DFT results

[r2SCAN+rVV10 + SOC] intralayer N interstitial in free-standing monolayer 2H-WS2 (remark: the same atoms are lower as another defect; such values missed their lab check): trap level Et − Ev (0/+) = -0.30 eV, trap depth Ec − Et (0/+) = 2.01 eV, (+1/0) charge transition level relative to the vacuum level = -6.03 eV, trap level Et − Ev (-/0) = 1.39 eV, trap depth Ec − Et (-/0) = 0.32 eV, (0/-1) charge transition level relative to the vacuum level = -4.34 eV
[scalar-relativistic ωB97M-V] an isolated pair of neutral K and Co atoms, lowest electronic state found, head-on collision, by centre-of-mass energy (remark: not checked against measurements): apsis of the collision at 1 eV = 1.951 angstrom, apsis of the collision at 3 eV = 1.706 angstrom, apsis of the collision at 10 eV = 1.413 angstrom, apsis of the collision at 30 eV = 1.165 angstrom, apsis of the collision at 100 eV = 0.900 angstrom, apsis of the collision at 300 eV = 0.693 angstrom
[scalar-relativistic r2SCAN] pair of neutral Ba and La atoms in vacuum, spin-polarized (unrestricted), lowest state found: mean-square total spin ⟨S²⟩ at a distance of 0.35 Å = 3.76, mean-square total spin ⟨S²⟩ at a distance of 0.4 Å = 3.75, mean-square total spin ⟨S²⟩ at a distance of 0.45 Å = 0.75, mean-square total spin ⟨S²⟩ at a distance of 0.5 Å = 0.75, mean-square total spin ⟨S²⟩ at a distance of 0.6 Å = 0.75, mean-square total spin ⟨S²⟩ at a distance of 0.7 Å = 0.75
[HISS] F_O in amorphous Ga-Zn oxide (Ga:Zn = 1:1), on a host O site, original nearest neighbours Ga (1.84 Å), Ga (1.86 Å) and Zn (1.94 Å) (remark: a learned potential made the glass; not checked against measurements; one site in one model): ΔE for filling V_O with ½F2 (q = 0 → +1, EF = E_CBM, negative if favorable) = -3.45 eV, ΔE for filling V_O with ½F2 (q = +2 → +1, EF = E_CBM, negative if favorable) = -5.23 eV
[ωB97M-V/SMD//B3LYP-D4 with no outer waters] aqueous [VF4(H2O)2]²⁻ ion, distorted octahedral, quartet: smallest WBI between V and a bonded F atom = 0.26, highest Wiberg bond index (WBI) between V and F = 0.33, V–O(water) Wiberg bond order = 0.17
[HSE06-D3(BJ)//r2SCAN+rVV10] (10-10)-oriented AlN functionalized with a single NH2 at every surface Al site and a single H at every surface N site, reaction N-AlMe(OiPr)* + N → N-Al(OiPr)(CH2)* + NH (hydrogen abstraction by a radical; following N-H* + AlMe2(OiPr) → N-AlMe(OiPr)* + CH4; the grafted Al is bonded to one N and one NH2 of the surface), slab area 0.93 nm² per cell (remark: not checked against measurements): energy of reaction ΔEr (reactants and products both separated) = 0.69 eV, ΔE_rxn from separated reactants to products still adsorbed on the surface = 0.52 eV, energy of desorption of the volatile reaction product = 0.17 eV
[dielectric-dependent range-separated hybrid r2SCAN] free-standing 2H-phase MoSe2 monolayer with one Se atom replaced by NH2 (remark: such values missed their lab check): trap level Et − Ev (0/+) = 1.29 eV, trap depth Ec − Et (0/+) = 1.15 eV, (+1/0) charge transition level relative to the vacuum level = -4.70 eV, trap level Et − Ev (-/0) = 2.20 eV, trap depth Ec − Et (-/0) = 0.23 eV, (0/-1) charge transition level relative to the vacuum level = -3.78 eV
[ωB97M-V//ωB97X-D3(BJ)] gas-phase dissociative ionization e⁻ + HNEt2 → CH3CH2NHCH2⁺ + CH3 + 2 e⁻, parent molecule: diethylamine: 0 K thermochemical threshold energy = 9.14 eV
[HSE06 ΔSCF on r2SCAN+rVV10 geometries] hydroxylated β-Ga2O3(010), with 5.8 terminal OH and 5.8 bridging OH per nm², C atom (in C6H6N; bonded to H and 2 C; one of 5 alike) of the adsorbed product of the step OH* + aniline → NHPh* + H2O, coverage 0.73 per nm² (remark: its lab check passed, but had no case like this; the product may have lower forms): C 1s XPS binding energy referred to the vacuum level of the surface before adsorption and calibrated to a single measured peak = 288.77 eV
[ωB97M-V/C-PCM//B3LYP-D4] Si–N bond cleavage by HF together with H3O⁺ in the silicon nitride cluster model Si(NHSiH3)2F-NHSiH3 in aqueous solution, associative mechanism, 3 additional explicit waters, preformed etchant complex at 1 mol/L (remark: this method missed its lab check): ΔGPC relative to isolated reactants (T = 25 °C) = -84.5 kJ mol⁻¹
[r2SCAN+rVV10] Hf substituting for Al at the 180° domain wall on (11-20) in wurtzite AlN, armchair IDB with a defect of charge +1 per 107 Å² of wall, coherent flat-wall migration (remark: not checked against measurements; uncorrected for its images' field, which can attract the wall): domain-wall step barrier through the defect, easier direction = 1.778 eV, harder-direction activation barrier for a domain-wall step across the defect = 1.779 eV, Ea for domain-wall motion past the defect (overall, easy direction) = 2.072 eV, ΔE_barrier for the DW to pass the defect, overall, harder direction = 2.072 eV
[r2SCAN-D4//ωB97X-D3(BJ)] dissociative electron attachment to gas-phase HfCl3(NSi2H6) producing HfCl3⁻ and NSi2H6 (remark: not checked against measurements): 0 K thermochemical threshold energy = 3.70 eV
[RPBE on rescaled r2SCAN geometries] RuTi in Pm-3m, bound H–vacancy pair, with the vacancy on the Ru site,, 1 Ru and 4 Ti around the H atom, energy to form the vacancy counted, H2 gas as the H source, removed Ru placed in a pure Ru reservoir (remark: not checked against measurements): E_sol (no ZPE) = 2.25 eV, solution energy including r2SCAN zero-point energy = 2.32 eV
[transition-state theory on PBEsol with r2SCAN+rVV10's prefactor] single Rh adatom at a type-A step edge (square microfacet) of Cu(111) (remark: the same calculation in r2SCAN+rVV10 missed its lab check on barriers; the adatom is metastable, as it's lower once it enters or rearranges the surface): hop frequency per pathway on the terrace at 25 °C = 4.9e+10 s⁻¹, hop frequency per pathway on the terrace at 100 °C = 1e+11 s⁻¹
[transition-state theory on optB88-vdW//r2SCAN+rVV10] bare Mo(110), reaction MoCl5 → MoCl4* + Cl* at a full inhibitor layer of 1-octanethiol (bound by OctSH → C8H17S* + ½ H2; 5.9 per nm²), less one molecule per cell,, 1.54 nm² cell, gas at 10 Pa (remark: not checked against measurements; each molecule is taken to wait as the bound ion; from a constrained structure, not a true saddle; its electronic state is in doubt; the adsorbed precursor is ionized, so this holds only at about one per cell; the inhibitors move aside, over an unknown barrier; the reference layer relaxed to a lower form; the top may be a constrained point on the way into the layer; with estimated vibrations): log10(net TOF / s⁻¹) at 250 °C, without competing reactions = 1.5, log10(net TOF / s⁻¹) at 400 °C, without competing reactions = 1.1, log10(net TOF / s⁻¹) at 550 °C, without competing reactions = 0.8
[rev-vdW-DF2] reaction Co(Me-amd)2* + O* → Co(CH3NC(CH3)NCH2)(Me-amd)* + OH* on Co(0001), Me-amd: N,N'-dimethylacetamidinate (remark: this method missed its lab check): Ea relative to separately adsorbed reactants = 1.15 eV
[LAK on r2SCAN geometries] amorphous In-Ga-Zn-O (In:Ga:Zn = 2:1:1), Ga atom (bonded to 4 O at 1.82 to 1.88 Å), no defects, quench #7 (remark: such values missed their lab check; a learned potential made the glass): NQCC C_Q for Ga-71 = 11.0 MHz
[r2SCAN+rVV10] Si40C44H60 model of a-SiC:H at 42 at% H, reaction Si-CH3 + H2O → Si-OH + CH4 of one molecule with one Si-CH3 bond, at a representative 1.88 Å Si–C bond, with the attacked Si coordinated by 4 C, and the leaving C by 3 H and 1 Si at 106°, 108° and 120° to that bond (remark: this method missed its lab check on reaction energies; the glass is a bond-switching model): overall reaction energy from the separated molecule and glass to the reacted glass and gaseous by-product (negative if exothermic) = -1.25 eV
[r2SCAN on HSE06 geometries] α-quartz silica in P3221, copper at an interstitial site (Cu(i)), charge +2, spin 1/2, about C1 symmetry, nucleus: O with 2 Si at 1.63 to 1.67 Å, 2.4 Å from the atom with the most spin (remark: in a test radical the isotropic part was over 25% off the all-electron value): ¹⁷O isotropic hyperfine coupling constant = -14.3 MHz, A_dip(¹⁷O) (A∥ = A_iso + 2A_dip) = -4.05 MHz
[scalar-relativistic r2SCAN] pair of neutral Sc and Bi atoms in vacuum, lowest electronic state located, positive if the negative end points away from Bi: permanent dipole moment (PDM) at R = 0.7 Å = -2.19 D, permanent dipole moment (PDM) at R = 0.8 Å = -2.09 D, permanent dipole moment (PDM) at R = 0.9 Å = -3.38 D, permanent dipole moment (PDM) at R = 1 Å = -4.30 D, permanent dipole moment (PDM) at R = 1.1 Å = -5.08 D, permanent dipole moment (PDM) at R = 1.2 Å = -5.30 D
[TASK on r2SCAN geometries] 0.463 at.% Bi-substituted Si (Fd-3m, impurity density 2.3×10²⁰ cm⁻³), periodically repeated neutral dopants, lattice constants fixed at the undoped r2SCAN values, no SOC (remark: not checked against measurements): EF − E_CBM = 0.127 eV
[ωB97M-V//ωB97X-D3(BJ)] gas-phase dissociation ScCl3(C2H4)⁺ (rearranged) → ScCl3⁺ + C2H4 (remark: not checked against measurements): ΔE of dissociation at 0 K = 1.50 eV
[B3LYP-D4/C-PCM] cleavage of the Sn–O bond in the tin-oxo resist model cluster Sn(OH)3-OSn(OH)2CH3 by aqueous HCl, 3 more waters included explicitly, 1 mol dm⁻³ etchant with its components already associated, metal first takes up the new ligand (remark: this method missed its lab check; the metal has fewer neighbors than in many solids, so may react far more easily than its film; the metal may hold too few waters; ωB97M-V's barriers on metals are below measured ones; forms with a further bridge, which can be much lower, were left out): free-energy increase ΔG at 25 °C between the two states identified by ωB97M-V as setting the barrier = 32.1 kJ mol⁻¹
[optB88-vdW//rev-vdW-DF2] CH3CH2CH2 on the Ni/Si-terminated NiSi(010) surface (b < a < c setting) (remark: the same calculation in rev-vdW-DF2 missed its lab check): formation energy (reference species: CH4(g), H2(g)) = 0.87 eV
[hybrid DFT (HSE06)] 4H-silicon carbide, silicon self-interstitial (Si(i)), net magnetization 1 μB (q = +1), 0 μB (q = 0) (remark: a lower state was found; one charge is never the lowest (negative U)): configuration-coordinate difference ΔQ between the q = +1 and q = 0 equilibrium geometries = 0.89 amu^½ Å, maximum atomic displacement between charge states +1 and 0 = 0.07 angstrom
[rev-vdW-DF2//r2SCAN+rVV10] amorphous HfO2 surface bearing 6.7 OH groups per nm², reaction [C6H6N]* + HfCl4 → Cl* + [C6H6N]HfCl3 at a full inhibitor layer of aniline (bound by aniline + OH* → C6H6N* + H2O; 4.2 per nm²), less one molecule per cell,, simulation cell cross-section 1.19 nm² (remark: not checked against measurements; one patch of a glass that a learned potential made): reaction energy including product desorption, relative to the separated reactants = 0.20 eV
[hybrid DFT (HSE06)] zinc-blende SiGe, defect pair of a carbon dopant on a silicon site and hydrogen at an interstitial site (C(Si)–H(i)), an ordered alloy, charge 0, spin 1/2, about C3v symmetry, nucleus: Ge with 4 Si at 2.39 to 2.40 Å, 3.65 Å from the atom with the most spin, mean of 3 alike (remark: the isotropic part lacks core polarization): isotropic component of the germanium-73 hyperfine tensor = -18.0 MHz, anisotropic ⁷³Ge hyperfine coupling constant b (A∥ = a + 2b) = -1.50 MHz
[r2SCAN+rVV10] wurtzite ZnO alloyed with Be at 25% of the cation sites, (0001)-oriented film at -1% biaxial strain, single Zn36Be12O48 special quasirandom structure: calculated density = 5.496 g/cm³, effective polar phonon frequency perpendicular to the c axis = 467 cm^-1, effective polar phonon frequency parallel to c = 427 cm^-1
[ωB97M-V/SMD//B3LYP-D4] cleavage of the Si–N bond of the silicon nitride cluster model Si(OH)F2-NHSiH3 by HF in aqueous solution, plus 3 explicit H2O, etchant conc. 1 M, proceeding associatively (remark: this method missed its lab check; ωB97M-V's Si-N barriers are far below those from measured etch rates): gas-phase electronic component of the free-energy barrier at 25 °C = -14.0 kJ mol⁻¹, continuum solvation contribution to ΔG‡ at 25 °C = -7.9 kJ mol⁻¹, zero-point energy contribution to the Gibbs free energy of activation at 25 °C = 4.3 kJ mol⁻¹, finite-temperature enthalpy correction to the Gibbs free energy barrier (without ZPVE) at 25 °C = -1.6 kJ mol⁻¹, ΔG‡ − ΔH‡ at 25 °C (entropic term, −TΔS‡) = 53.9 kJ mol⁻¹
[r2SCAN-D4//ωB97X-D3(BJ)] gas-phase ion-pair formation e⁻ + Ru(acac)2 → Ru(acac)⁺ + acac⁻ + e⁻, acac: acetylacetonato (remark: not checked against measurements): 0 K thermochemical threshold energy = 8.42 eV
[LAK on r2SCAN geometries] Si3Ge (P-4m2) doped with bismuth to 2.5×10²⁰ cm⁻³ (2.08% of the germanium sites), ordered alloy supercell, periodic charge-neutral doping, pristine r2SCAN lattice constants, SOC not included (remark: not checked against measurements): doping-induced shift of the lowest level of the split conduction band edge = -0.104 eV, fraction of conduction-band-edge spectral weight in the lowest of the split levels = 89 %, shift of the second-lowest split CBM level upon doping = 0.222 eV, Bloch spectral weight of the next-to-lowest level of the split CB edge = 7 %
[PBEsol + Landauer transport] Σ39 (752)[-111] symmetric tilt grain boundary in CsCl-type RuAl (remark: the same calculation in r2SCAN missed its lab check on pure metals' clean boundaries): AR = 0.938 fΩ m², mean electron reflection probability = 56.2 %, Landauer conductance per unit area = 0.5991 ×10¹⁵ S/m²